DFT results

Task: estimate the r2SCAN+rVV10 result for C12H14N2O10U (P-1).
Answer: n(U 5f) per atom summed over filled states 2.6, centre of gravity of the occupied U 5f states with respect to the top of the valence band -1.80 eV, n(C 2p) per atom summed over filled states 2.6, centre of gravity of the occupied C 2p states with respect to the top of the valence band -4.52 eV, n(O 2p) per atom summed over filled states 4.7 and centre of gravity of the occupied O 2p states with respect to the top of the valence band -3.02 eV

Task: estimate the r2SCAN result for Au3CuGe (P21/m).
Answer: n(Cu 3d) per atom summed over filled states 9.8, copper 3d band centre (filled states only, Fermi level at zero) -2.51 eV, n(Au 5d) per atom summed over filled states 9.7, gold 5d band centre (filled states only, Fermi level at zero) -4.73 eV, n(Ge 4s) per atom summed over filled states 1.8 and germanium 4s band centre (filled states only, Fermi level at zero) -8.18 eV

Q: What does r2SCAN give for InAu4 (Imma)?
A: The n(Au 5d) per atom summed over filled states is 9.7, the gold 5d band centre (filled states only, Fermi level at zero) is -4.61 eV, the n(In 5s) per atom summed over filled states is 1.4, the indium 5s band centre (filled states only, Fermi level at zero) is -6.12 eV, the n(In 5p) per atom summed over filled states is 2.4 and the indium 5p band centre (filled states only, Fermi level at zero) is -4.24 eV.

Task: estimate the r2SCAN result for TlCuMnSe2 (I-4m2).
Answer: n(Tl 6s) per atom summed over filled states 1.9, centre of gravity of the occupied Tl 6s states with respect to the top of the valence band -5.18 eV, n(Tl 6p) per atom summed over filled states 0.9, n(Cu 3d) per atom summed over filled states 9.8, centre of gravity of the occupied Cu 3d states with respect to the top of the valence band -1.94 eV and n(Mn 3d) per atom summed over filled states 5.4

Q: What does r2SCAN give for Pt4Sc5Ge6 (Immm)?
A: The n(Ge 4p) per atom summed over filled states is 3.1 and the germanium 4p band centre (filled states only, Fermi level at zero) is -3.87 eV.

Q: What does r2SCAN give for PuPaCa2O8 (Cmmm)?
A: The n(Pa 6d) per atom summed over filled states is 1.6, the centre of gravity of the occupied Pa 6d states with respect to the top of the valence band is -2.95 eV, the n(Pa 5f) per atom summed over filled states is 1.6, the centre of gravity of the occupied Pa 5f states with respect to the top of the valence band is -1.58 eV, the n(Pu 6d) per atom summed over filled states is 1.6 and the centre of gravity of the occupied Pu 6d states with respect to the top of the valence band is -3.67 eV.

Task: estimate the r2SCAN result for Sn3IrRh2Mg3 (P-62m).
Answer: n(Sn 5p) per atom summed over filled states 3.1 and tin 5p band centre (filled states only, Fermi level at zero) -3.60 eV

Q: What does r2SCAN give for Ga5ZnAg4 (C2/m)?
A: The n(Ag 4d) per atom summed over filled states is 9.8, the silver 4d band centre (filled states only, Fermi level at zero) is -5.26 eV, the n(Zn 3d) per atom summed over filled states is 10, the zinc 3d band centre (filled states only, Fermi level at zero) is -7.87 eV, the n(Ga 4s) per atom summed over filled states is 1.2 and the gallium 4s band centre (filled states only, Fermi level at zero) is -6.37 eV.

Task: estimate the r2SCAN result for BiAu2Pd (F-43m).
Answer: n(Bi 6p) per atom summed over filled states 3.2 and bismuth 6p band centre (filled states only, Fermi level at zero) -4.33 eV

Task: estimate the r2SCAN result for Np2Ce2N7 (Fd-3m).
Answer: n(Np 5f) per atom summed over filled states 3.8, centre of gravity of the occupied Np 5f states with respect to the top of the valence band -1.62 eV, n(N 2p) per atom summed over filled states 3.6 and centre of gravity of the occupied N 2p states with respect to the top of the valence band -2.33 eV

Q: What does r2SCAN+U give for TiPuKO6 (P-31c)?
A: The n(Ti 3d) per atom summed over filled states is 1.9, the centre of gravity of the occupied Ti 3d states with respect to the top of the valence band is -2.82 eV, the n(O 2p) per atom summed over filled states is 4.6 and the centre of gravity of the occupied O 2p states with respect to the top of the valence band is -2.18 eV.

Q: What does r2SCAN give for Zn2Sc2Ge3 (C2/m)?
A: The n(Sc 3d) per atom summed over filled states is 1.9, the scandium 3d band centre (filled states only, Fermi level at zero) is -1.96 eV, the n(Zn 3d) per atom summed over filled states is 9.9, the zinc 3d band centre (filled states only, Fermi level at zero) is -7.47 eV, the n(Ge 4s) per atom summed over filled states is 1.5 and the germanium 4s band centre (filled states only, Fermi level at zero) is -8.55 eV.

Q: What does r2SCAN give for SrCaAs2O7 (P-1)?
A: The n(As 4s) per atom summed over filled states is 0.5, the centre of gravity of the occupied As 4s states with respect to the top of the valence band is -7.93 eV, the n(As 4p) per atom summed over filled states is 1.2, the centre of gravity of the occupied As 4p states with respect to the top of the valence band is -4.20 eV, the n(O 2p) per atom summed over filled states is 5.1 and the centre of gravity of the occupied O 2p states with respect to the top of the valence band is -1.89 eV.

Q: What does r2SCAN give for Ti6MnRu5 (Immm)?
A: The n(Ti 3d) per atom summed over filled states is 2.8, the titanium 3d band centre (filled states only, Fermi level at zero) is -2.32 eV, the n(Mn 3d) per atom summed over filled states is 6.0, the manganese 3d band centre (filled states only, Fermi level at zero) is -1.23 eV, the n(Ru 4d) per atom summed over filled states is 7.4 and the ruthenium 4d band centre (filled states only, Fermi level at zero) is -2.77 eV.

Task: estimate the r2SCAN result for In3Pt4Y2Ge (P-4m2).
Answer: n(Y 4d) per atom summed over filled states 1.9, yttrium 4d band centre (filled states only, Fermi level at zero) -2.65 eV, n(Pt 5d) per atom summed over filled states 9.0, platinum 5d band centre (filled states only, Fermi level at zero) -3.43 eV, n(In 5s) per atom summed over filled states 1.2 and indium 5s band centre (filled states only, Fermi level at zero) -6.40 eV

Q: What does r2SCAN give for In4Ba3Ge4 (Immm)?
A: The n(Ba 5p) per atom summed over filled states is 5.9, the barium 5p band centre (filled states only, Fermi level at zero) is -14.08 eV, the n(In 5s) per atom summed over filled states is 1.3, the indium 5s band centre (filled states only, Fermi level at zero) is -5.24 eV, the n(In 5p) per atom summed over filled states is 2.0 and the indium 5p band centre (filled states only, Fermi level at zero) is -3.58 eV.

Q: What does r2SCAN give for CrVO4-type indium(III) phosphate?
A: The n(O 2p) per atom summed over filled states is 5.0 and the centre of gravity of the occupied O 2p states with respect to the top of the valence band is -2.95 eV.

Task: estimate the r2SCAN result for V2EuO6 (C2/m).
Answer: n(Eu 5d) per atom summed over filled states 0.9, europium 5d band centre (filled states only, Fermi level at zero) -5.20 eV, n(Eu 4f) per atom summed over filled states 6.5, europium 4f band centre (filled states only, Fermi level at zero) -0.62 eV, n(V 3d) per atom summed over filled states 2.9 and vanadium 3d band centre (filled states only, Fermi level at zero) -5.55 eV

Q: What does r2SCAN give for AgInSn (P1)?
A: The n(Ag 4d) per atom summed over filled states is 9.7, the silver 4d band centre (filled states only, Fermi level at zero) is -5.47 eV, the n(In 5s) per atom summed over filled states is 1.4, the indium 5s band centre (filled states only, Fermi level at zero) is -5.02 eV, the n(In 5p) per atom summed over filled states is 1.9 and the indium 5p band centre (filled states only, Fermi level at zero) is -3.58 eV.

Task: estimate the r2SCAN result for Rh2YGe (P63/mmc).
Answer: n(Y 4d) per atom summed over filled states 2.0, yttrium 4d band centre (filled states only, Fermi level at zero) -2.47 eV, n(Rh 4d) per atom summed over filled states 8.4, rhodium 4d band centre (filled states only, Fermi level at zero) -2.64 eV, n(Ge 4s) per atom summed over filled states 1.3 and germanium 4s band centre (filled states only, Fermi level at zero) -9.57 eV

Task: estimate the r2SCAN result for CsKGa2H8 (R-3).
Answer: n(Ga 4p) per atom summed over filled states 2.2, centre of gravity of the occupied Ga 4p states with respect to the top of the valence band -0.51 eV, n(H 1s) per atom summed over filled states 1.2 and centre of gravity of the occupied H 1s states with respect to the top of the valence band -1.25 eV

Q: What does r2SCAN give for InCa2Ge (Amm2)?
A: The n(Ge 4p) per atom summed over filled states is 3.7 and the germanium 4p band centre (filled states only, Fermi level at zero) is -1.74 eV.

Q: What does r2SCAN+rVV10 give for Pt2SbTe2 (P63/mmc)?
A: The n(Te 5s) per atom summed over filled states is 1.9, the tellurium 5s band centre (filled states only, Fermi level at zero) is -11.85 eV, the n(Te 5p) per atom summed over filled states is 4.1 and the tellurium 5p band centre (filled states only, Fermi level at zero) is -3.71 eV.

Q: What does r2SCAN give for Sn2Cu4MgSc (P4/mmm)?
A: The n(Sn 5p) per atom summed over filled states is 3.7 and the tin 5p band centre (filled states only, Fermi level at zero) is -3.92 eV.

Q: What does r2SCAN give for Cu4Zr2YGe4 (Immm)?
A: The n(Ge 4s) per atom summed over filled states is 1.4, the germanium 4s band centre (filled states only, Fermi level at zero) is -9.73 eV, the n(Ge 4p) per atom summed over filled states is 3.3 and the germanium 4p band centre (filled states only, Fermi level at zero) is -3.77 eV.

Task: estimate the r2SCAN+U result for PaNiZn2O6 (C2/c).
Answer: n(Zn 3d) per atom summed over filled states 9.9, zinc 3d band centre (filled states only, Fermi level at zero) -4.62 eV, n(Ni 3d) per atom summed over filled states 8.1, nickel 3d band centre (filled states only, Fermi level at zero) -3.40 eV, n(Pa 6d) per atom summed over filled states 1.6 and protactinium 6d band centre (filled states only, Fermi level at zero) -3.65 eV

Task: estimate the r2SCAN result for ZnAgMg3 (Pmmn).
Answer: n(Ag 4d) per atom summed over filled states 9.9, silver 4d band centre (filled states only, Fermi level at zero) -5.49 eV, n(Zn 3d) per atom summed over filled states 10 and zinc 3d band centre (filled states only, Fermi level at zero) -7.55 eV

Q: What does r2SCAN give for InCuNd (P-62m)?
A: The n(In 5p) per atom summed over filled states is 2.4 and the indium 5p band centre (filled states only, Fermi level at zero) is -2.19 eV.

Task: estimate the r2SCAN+rVV10 result for RhPtTe2 (R3m).
Answer: n(Te 5p) per atom summed over filled states 4.0 and tellurium 5p band centre (filled states only, Fermi level at zero) -3.65 eV

Q: What does r2SCAN give for BiIn2Pd2 (P4/mbm)?
A: The n(Bi 6s) per atom summed over filled states is 1.8, the bismuth 6s band centre (filled states only, Fermi level at zero) is -10.61 eV, the n(Bi 6p) per atom summed over filled states is 2.9 and the bismuth 6p band centre (filled states only, Fermi level at zero) is -3.37 eV.

Q: What does r2SCAN give for Ni5YbSi3 (Pnma)?
A: The n(Si 3p) per atom summed over filled states is 3.0 and the silicon 3p band centre (filled states only, Fermi level at zero) is -4.15 eV.

Task: estimate the r2SCAN+U result for VTiNa2O5 (Cmc21).
Answer: n(Ti 3d) per atom summed over filled states 1.9, centre of gravity of the occupied Ti 3d states with respect to the top of the valence band -4.15 eV, n(V 3d) per atom summed over filled states 3.0, centre of gravity of the occupied V 3d states with respect to the top of the valence band -3.85 eV, n(O 2p) per atom summed over filled states 5.0 and centre of gravity of the occupied O 2p states with respect to the top of the valence band -3.70 eV